DFT results

According to r2SCAN, Li<sub>3</sub>Sc<sub>5</sub>Se<sub>8</sub> (space group R-3m) has a heat of formation of -1.84 eV/atom.